Simulation summary

r2SCAN predicts that a Zn atom (bonded to 4 O; 3.07 Å from the defect) at an O vacancy (charge 0; the missing O was bonded to 1 Ga and 2 Zn; nearest metals Ga at 1.4 Å, Zn at 1.5 Å, Zn at 2.1 Å, Zn at 3.1 Å and In at 3.5 Å) in non-crystalline In–Ga–Zn oxide with [In]:[Ga]:[Zn] = 2:1:3 (remark: not checked against measurements; a learned potential made the glass; with the core hole its sign may differ) has an initial-state Zn 1s core-level shift (CLS) from the mean Zn binding energy in the defect-free film of 0.33 eV and a ΔEB(Zn 1s, initial state) with respect to the same site in the defect-free cell of 0.11 eV.
r2SCAN predicts that a Zn atom (bonded to 4 O; 3.97 Å from the defect) at an O vacancy holding one H (charge -1; as H on metal; the missing O was bonded to 2 Ga and 1 Zn; nearest metals Ga at 1.4 Å, Ga at 1.6 Å, Zn at 1.7 Å, Zn at 3.2 Å and Zn at 3.3 Å) in amorphous Ga-Zn oxide (Ga:Zn = 1:5) (remark: not checked against measurements; a learned potential made the glass; it may ionize in a larger cell; metals trap two of the electrons, and in HSE06 such forms are almost never as stable as charge +1; without the cell's charged background, about 0.2 eV higher per unit of positive charge; with the core hole its sign may differ) has an initial-state Zn 1s core-level shift (CLS) from the mean Zn binding energy in the defect-free film of -0.34 eV and a ΔEB(Zn 1s, initial state) with respect to the same site in the defect-free cell of -0.05 eV.
r2SCAN gives a Zn atom (bonded to 5 O; 3.72 Å from the defect) at an O vacancy with one H 3.4 Å away (charge -1; as H on metal; the missing O was bonded to 3 In and 1 Ga; the metals nearest to the vacant site are Ga at 1.5 Å, Zn at 1.9 Å, Ga at 2.2 Å, Zn at 3.2 Å and Ga at 3.3 Å) in InGaZnO4 in the amorphous state (remark: not checked against measurements; a learned potential made the glass; metals trap two of the electrons, and in HSE06 such forms are almost never as stable as charge +1; without the cell's charged background, about 0.2 eV higher per unit of positive charge; with the core hole its sign may differ) an initial-state Zn 1s core-level shift (CLS) from the mean Zn binding energy in the defect-free film of 0.07 eV and a ΔEB(Zn 1s, initial state) with respect to the same site in the defect-free cell of -0.18 eV.
r2SCAN gives a Zn atom (bonded to 4 O; 2.79 Å from the defect) at interstitial H (charge -1; as a hydroxyl; nearest metals Ga at 2.5 Å, Zn at 2.6 Å, Zn at 2.8 Å, Zn at 2.8 Å and Ga at 3.1 Å) in amorphous Ga-Zn oxide (Ga:Zn = 1:1) (remark: not checked against measurements; a learned potential made the glass; metals trap two of the electrons; includes a lasting rearrangement of the glass; without the cell's charged background, about 0.2 eV higher per unit of positive charge; with the core hole its sign may differ) an initial-state Zn 1s core-level shift (CLS) from the mean Zn binding energy in the defect-free film of 0.16 eV and a ΔEB(Zn 1s, initial state) with respect to the same site in the defect-free cell of -0.26 eV.
r2SCAN gives a Zn atom (with a share of the trapped electrons; neighbours O at 1.90, 2.02 and 2.09 Å; nearest metal Ga at 2.46 Å; 1.81 Å from the defect) at an O vacancy with one H 2.1 Å away (charge -1; as H on metal; the missing O was bonded to 1 Ga and 3 Zn; the metals nearest to the vacant site are Ga at 1.5 Å, Zn at 1.7 Å, Zn at 1.8 Å, Zn at 2.0 Å and Zn at 3.3 Å) in non-crystalline In–Ga–Zn oxide with [In]:[Ga]:[Zn] = 1:1:2 (remark: not checked against measurements; a learned potential made the glass; it may ionize in a larger cell; metals trap two of the electrons, and in HSE06 such forms are almost never as stable as charge +1; without the cell's charged background, about 0.2 eV higher per unit of positive charge; with the core hole its sign may differ) an initial-state Zn 1s core-level shift (CLS) from the mean Zn binding energy in the defect-free film of 0.57 eV and a ΔEB(Zn 1s, initial state) with respect to the same site in the defect-free cell of 0.47 eV.
r2SCAN gives a Zn atom (bonded to 4 O; 3.93 Å from the defect) at an O vacancy (charge 0; the missing O was bonded to 2 In and 2 Ga; nearest metals In at 1.9 Å, Ga at 2.1 Å, Ga at 2.2 Å, In at 2.4 Å and Zn at 2.9 Å) in non-crystalline In–Ga–Zn oxide with [In]:[Ga]:[Zn] = 2:1:2 (remark: not checked against measurements; a learned potential made the glass; it may ionize in a larger cell; with the core hole its sign may differ) an initial-state Zn 1s core-level shift (CLS) from the mean Zn binding energy in the defect-free film of 0.40 eV and a ΔEB(Zn 1s, initial state) with respect to the same site in the defect-free cell of 0.07 eV.
r2SCAN predicts that a Zn atom (bonded to 4 O; 3.81 Å from the defect) at an O vacancy holding one H (charge +1; as H on metal; the missing O was bonded to 1 In and 3 Zn; nearest metals In at 1.8 Å, Zn at 2.1 Å, Zn at 2.2 Å, Zn at 2.2 Å and In at 3.3 Å) in a-InZnO (In:Zn = 1:3) (remark: not checked against measurements; a learned potential made the glass; without the cell's charged background, about 0.2 eV higher per unit of positive charge; with the core hole its sign may differ) has an initial-state Zn 1s core-level shift (CLS) from the mean Zn binding energy in the defect-free film of -0.12 eV and a ΔEB(Zn 1s, initial state) with respect to the same site in the defect-free cell of 0.11 eV.
r2SCAN gives a Zn atom (bonded to 4 O; 4.00 Å from the defect) at an O vacancy holding one H (charge +1; as H on metal; the missing O was bonded to 3 In and 1 Zn; nearest metals Zn at 1.9 Å, In at 2.1 Å, In at 2.2 Å, In at 2.8 Å and Zn at 3.0 Å) in non-crystalline In–Ga–Zn oxide with [In]:[Ga]:[Zn] = 5:1:3 (remark: not checked against measurements; a learned potential made the glass; without the cell's charged background, about 0.2 eV higher per unit of positive charge; with the core hole its sign may differ) an initial-state Zn 1s core-level shift (CLS) from the mean Zn binding energy in the defect-free film of 0.23 eV and a ΔEB(Zn 1s, initial state) with respect to the same site in the defect-free cell of 0.10 eV.
r2SCAN gives a Zn atom (bonded to 4 O; 3.84 Å from the defect) at an O vacancy holding one H (charge +1; as H on metal; the missing O was bonded to 1 In and 2 Zn; nearest metals Zn at 1.7 Å, Zn at 1.9 Å, In at 2.2 Å, Zn at 3.3 Å and Zn at 3.5 Å) in a-InZnO (In:Zn = 1:1) (remark: not checked against measurements; a learned potential made the glass; without the cell's charged background, about 0.2 eV higher per unit of positive charge; with the core hole its sign may differ) an initial-state Zn 1s core-level shift (CLS) from the mean Zn binding energy in the defect-free film of -0.17 eV and a ΔEB(Zn 1s, initial state) with respect to the same site in the defect-free cell of 0.07 eV.
r2SCAN gives a Zn atom (bonded to 3 O; to 4 O without the defect; 1.93 Å from the defect) at an O vacancy holding one H (charge -1; as H on metal; the missing O was bonded to 1 Ga and 3 Zn; nearest metals Zn at 1.7 Å, Ga at 1.9 Å, Zn at 1.9 Å, Zn at 2.0 Å and Zn at 3.5 Å) in a-GaZnO (Ga:Zn = 1:2) (remark: not checked against measurements; a learned potential made the glass; it may ionize in a larger cell; metals trap two of the electrons, and in HSE06 such forms are almost never as stable as charge +1; without the cell's charged background, about 0.2 eV higher per unit of positive charge; with the core hole its sign may differ) an initial-state Zn 1s core-level shift (CLS) from the mean Zn binding energy in the defect-free film of 0.32 eV and a ΔEB(Zn 1s, initial state) with respect to the same site in the defect-free cell of 0.45 eV.
r2SCAN gives a Zn atom (bonded to 4 O; 3.90 Å from the defect) at an O vacancy holding one H (charge -1; as H on metal; the missing O was bonded to 4 Zn; nearest metals Zn at 1.8 Å, Zn at 1.9 Å, Zn at 2.1 Å, Zn at 2.1 Å and Ga at 3.5 Å) in non-crystalline In–Ga–Zn oxide with [In]:[Ga]:[Zn] = 5:1:6 (remark: not checked against measurements; a learned potential made the glass; it may ionize in a larger cell; metals trap two of the electrons, and in HSE06 such forms are almost never as stable as charge +1; without the cell's charged background, about 0.2 eV higher per unit of positive charge; with the core hole its sign may differ) an initial-state Zn 1s core-level shift (CLS) from the mean Zn binding energy in the defect-free film of 0.12 eV and a ΔEB(Zn 1s, initial state) with respect to the same site in the defect-free cell of -0.77 eV.
r2SCAN gives a Zn atom (bonded to 4 O; to 5 O without the defect; 3.06 Å from the defect) at two interstitial H from a split H2 (charge 0; as one H on metal and a hydroxyl; the metals nearest to either H are Zn at 1.7 Å, In at 2.1 Å, In at 2.6 Å, In at 2.8 Å and In at 2.9 Å) in a-InZnO (In:Zn = 2:1) (remark: not checked against measurements; a learned potential made the glass; with the core hole its sign may differ) an initial-state Zn 1s core-level shift (CLS) from the mean Zn binding energy in the defect-free film of 0.04 eV and a ΔEB(Zn 1s, initial state) with respect to the same site in the defect-free cell of 0.15 eV.
r2SCAN predicts that a Zn atom (bonded to 5 O; 2.82 Å from the defect) at an O vacancy holding one H (charge +1; as H on metal; the missing O was bonded to 2 In, 1 Ga and 1 Zn; nearest metals In at 2.0 Å, In at 2.1 Å, Ga at 2.7 Å, Zn at 2.9 Å and Zn at 3.0 Å) in non-crystalline In–Ga–Zn oxide with [In]:[Ga]:[Zn] = 3:2:1 (remark: not checked against measurements; a learned potential made the glass; without the cell's charged background, about 0.2 eV higher per unit of positive charge; with the core hole its sign may differ) has an initial-state Zn 1s core-level shift (CLS) from the mean Zn binding energy in the defect-free film of -0.13 eV and a ΔEB(Zn 1s, initial state) with respect to the same site in the defect-free cell of -0.14 eV.
r2SCAN gives a Zn atom (bonded to 4 O; 3.18 Å from the defect) at an O vacancy (charge +2; the missing O was bonded to 1 Ga and 3 Zn; nearest metals Zn at 2.3 Å, Zn at 2.5 Å, Zn at 2.6 Å, Ga at 2.8 Å and Zn at 3.2 Å) in non-crystalline In–Ga–Zn oxide with [In]:[Ga]:[Zn] = 1:3:6 (remark: not checked against measurements; a learned potential made the glass; includes a lasting rearrangement of the glass; without the cell's charged background, about 0.2 eV higher per unit of positive charge; with the core hole its sign may differ) an initial-state Zn 1s core-level shift (CLS) from the mean Zn binding energy in the defect-free film of -0.03 eV and a ΔEB(Zn 1s, initial state) with respect to the same site in the defect-free cell of 0.01 eV.
r2SCAN gives a Zn atom (bonded to 4 O; 2.83 Å from the defect) at an O vacancy holding one H (charge -1; as H on metal; the missing O was bonded to 3 In; nearest metals In at 1.9 Å, In at 2.2 Å, In at 2.2 Å, Zn at 3.5 Å and Zn at 3.5 Å) in amorphous In-Ga-Zn oxide (In:Ga:Zn = 3:1:2) (remark: not checked against measurements; a learned potential made the glass; it may ionize in a larger cell; metals trap two of the electrons, and in HSE06 such forms are almost never as stable as charge +1; includes a lasting rearrangement of the glass; without the cell's charged background, about 0.2 eV higher per unit of positive charge; with the core hole its sign may differ) an initial-state Zn 1s core-level shift (CLS) from the mean Zn binding energy in the defect-free film of 0.35 eV and a ΔEB(Zn 1s, initial state) with respect to the same site in the defect-free cell of 0.06 eV.
r2SCAN predicts that a Zn atom (bonded to 4 O; 3.73 Å from the defect) at interstitial H (charge +1; as a hydroxyl; nearest metals Zn at 2.3 Å, Zn at 2.5 Å, Zn at 2.5 Å, In at 2.6 Å and Zn at 2.7 Å) in a-InZnO (In:Zn = 1:2) (remark: not checked against measurements; a learned potential made the glass; without the cell's charged background, about 0.2 eV higher per unit of positive charge; with the core hole its sign may differ) has an initial-state Zn 1s core-level shift (CLS) from the mean Zn binding energy in the defect-free film of 0.08 eV and a ΔEB(Zn 1s, initial state) with respect to the same site in the defect-free cell of 0.19 eV.